HSE06 run on Zn4CdO5(100) slab (I-4, no. 82), 7.3 Å thick finished: CBM depth below vacuum = 4.53 eV